Calculated properties

We ran DFT (r2SCAN) on Rh3PtSn4 (Pm, #6) and found that its stiffness coefficient c44 is 40.7 GPa, its stiffness coefficient c55 is 80.2 GPa, its stiffness coefficient c66 is 95.1 GPa, its stiffness coefficient c15 is 0.5 GPa, its stiffness coefficient c25 is -3.3 GPa and its stiffness coefficient c35 is 0.4 GPa.
We ran r2SCAN+U on pyrochlore Er2Mn2O7 and found that its stiffness coefficient c11 is 379 GPa, its stiffness coefficient c12 is 132 GPa and its stiffness coefficient c44 is 128 GPa.
We ran DFT (r2SCAN) on PrPtGa (Pnma, #62) and found that its stiffness coefficient c44 is 46.1 GPa, its stiffness coefficient c55 is 19.1 GPa and its stiffness coefficient c66 is 25.8 GPa.
When Zr8Co2C (C2/m, #12) is calculated with DFT (r2SCAN), the stiffness coefficient c46 is -8.9 GPa.
We ran DFT (r2SCAN) on La4NiIr2 (C2/m) and found that its stiffness coefficient c46 is 0.9 GPa.
We ran r2SCAN+rVV10 on C2H10CeCl3O3 (P-1) and found that its stiffness coefficient c44 is 11.6 GPa, its stiffness coefficient c55 is 3.1 GPa, its stiffness coefficient c66 is 11.2 GPa, its stiffness coefficient c14 is 1.3 GPa, its stiffness coefficient c15 is -3.5 GPa and its stiffness coefficient c16 is 2.7 GPa.
When Cu2HgSiS4 (I-42m, #121) is calculated with DFT (r2SCAN), the stiffness coefficient c11 is 109 GPa, the stiffness coefficient c12 is 70.9 GPa, the stiffness coefficient c13 is 66.9 GPa, the stiffness coefficient c33 is 100 GPa, the stiffness coefficient c44 is 39.5 GPa and the stiffness coefficient c66 is 46.5 GPa.
When LaRhIn (P-62m, #189) is calculated with DFT (r2SCAN), the stiffness coefficient c11 is 112 GPa, the stiffness coefficient c12 is 77.2 GPa, the stiffness coefficient c13 is 78.3 GPa, the stiffness coefficient c33 is 124 GPa and the stiffness coefficient c44 is 39.5 GPa.
When Zr5PdBi3 (P63/mcm, #193) is calculated with DFT (r2SCAN), the stiffness coefficient c11 is 193 GPa, the stiffness coefficient c12 is 84.7 GPa, the stiffness coefficient c13 is 60.7 GPa, the stiffness coefficient c33 is 210 GPa and the stiffness coefficient c44 is 42.3 GPa.
We ran r2SCAN+U on MgFe4(PO4)4 (P-1, #2) and found that its stiffness coefficient c45 is -12.8 GPa, its stiffness coefficient c46 is -3.7 GPa and its stiffness coefficient c56 is 1.8 GPa.
When Cr5P4 (I4/m) is calculated with DFT (r2SCAN), the stiffness coefficient c11 is 137 GPa, the stiffness coefficient c12 is 45.8 GPa, the stiffness coefficient c13 is 17.2 GPa, the stiffness coefficient c33 is 151 GPa, the stiffness coefficient c44 is 79.6 GPa and the stiffness coefficient c66 is 88.4 GPa.
We ran DFT (r2SCAN) on Rh4Si5 (P21/m, #11) and found that its stiffness coefficient c44 is 96.2 GPa, its stiffness coefficient c55 is 115 GPa, its stiffness coefficient c66 is 112 GPa, its stiffness coefficient c15 is -8.4 GPa, its stiffness coefficient c25 is 4.7 GPa and its stiffness coefficient c35 is -1.0 GPa.